Calculated properties

With DD-PBE0, we obtain for F_O in a-In₂O₃ (O site, first-shell In at 2.12, 2.12, 2.18 and 2.25 Å in the undefected cell) (remark: a learned potential made the glass; not checked against measurements; one site in one model) a Fermi level, counted upwards from the conduction band minimum, at which the ion takes two electrons and parts into a neutral O vacancy and a distant ion (charge +1) of 0.78 eV. With HISS, we obtain for one F atom replacing one O atom in amorphous In-Ga oxide (In:Ga atomic ratio 3:1) (where the host O had one 1.91 Å bond to Ga and three bonds to In of 2.20, 2.21 and 2.33 Å) (remark: a learned potential made the glass; not checked against measurements; one site in one model; includes a lasting rearrangement of the glass) a Fermi level, counted upwards from the conduction band minimum, at which the ion takes two electrons and parts into a neutral O vacancy and a distant ion (charge +1) of 0.76 eV. With HSE06, we obtain for F_O in a-InGaZnO₄ (O site originally coordinated by Ga (1.83 Å) and two Zn (1.93 and 1.96 Å)) (remark: a learned potential made the glass; not checked against measurements; one site in one model; includes a lasting rearrangement of the glass) a Fermi level, counted upwards from the conduction band minimum, at which the ion takes two electrons and parts into a neutral O vacancy and a distant ion (charge +1) of 0.76 eV. Calculations on F_O in amorphous In-Ga-Zn-O (In:Ga:Zn = 1:3:6) (on the oxygen site formerly bound to gallium at 1.85 Å, zinc at 1.96 and 2.05 Å and indium at 2.63 Å) with HSE06 (relaxed in HSE06) (remark: a learned potential made the glass; not checked against measurements; one site in one model) yield a Fermi level, counted upwards from the conduction band minimum, at which the ion takes two electrons and parts into a neutral O vacancy and a distant ion (charge +1) of 0.34 eV. With r2SCAN, we obtain for Cl on O's site in amorphous In-Ga oxide (In:Ga = 1:5) (mean over sites) (remark: a learned potential made the glass; not checked against measurements; the sites that gave a value needn't be typical) a Fermi level, counted upwards from the conduction band minimum, at which the ion takes two electrons and parts into a neutral O vacancy and a distant ion (charge +1) of 0.69 eV. With r2SCAN, we obtain for F on O's site in amorphous In-Ga-Zn oxide (In:Ga:Zn = 1:3:2) (at an O site originally bonded to Ga at 1.87 Å, In at 2.07 Å, In at 2.07 Å) (remark: a learned potential made the glass; not checked against measurements; one site in one model) a Fermi level, counted upwards from the conduction band minimum, at which the ion takes two electrons and parts into a neutral O vacancy and a distant ion (charge +1) of 0.34 eV. With HSE06, we obtain for F_O in amorphous In-Ga-Zn-O (In:Ga:Zn = 2:1:3) (where the host O had one 1.87 Å bond to Ga and three bonds to Zn of 1.97, 2.02 and 2.20 Å) (remark: a learned potential made the glass; not checked against measurements; one site in one model) a Fermi level, counted upwards from the conduction band minimum, at which the ion takes two electrons and parts into a neutral O vacancy and a distant ion (charge +1) of 0.96 eV. Calculations on one F atom replacing one O atom in amorphous Ga-Zn oxide (Ga:Zn atomic ratio 5:1) (at an O site with original bond lengths of 1.80 and 1.83 Å (Ga–O) and 2.03 Å (Zn–O)) with HSE06 (remark: a learned potential made the glass; not checked against measurements; one site in one model) yield a Fermi level, counted upwards from the conduction band minimum, at which the ion takes two electrons and parts into a neutral O vacancy and a distant ion (charge +1) of -0.20 eV. With HSE06 (relaxed in HSE06), we obtain for F on O's site in amorphous In-Ga-Zn oxide (In:Ga:Zn = 1:2:1) (at an O site originally bonded to Zn at 1.93 Å, Zn at 1.94 Å, Zn at 2.01 Å, Ga at 2.02 Å) (remark: a learned potential made the glass; not checked against measurements; one site in one model) a Fermi level, counted upwards from the conduction band minimum, at which the ion takes two electrons and parts into a neutral O vacancy and a distant ion (charge +1) of 0.67 eV. With HSE06 (relaxed in HSE06), we obtain for one F atom replacing one O atom in amorphous Ga-Zn oxide (Ga:Zn atomic ratio 1:2) (where the host O had one 1.92 Å bond to Ga and three bonds to Zn of 1.96, 1.99 and 2.09 Å) (remark: a learned potential made the glass; not checked against measurements; one site in one model; includes a lasting rearrangement of the glass) a Fermi level, counted upwards from the conduction band minimum, at which the ion takes two electrons and parts into a neutral O vacancy and a distant ion (charge +1) of -0.08 eV.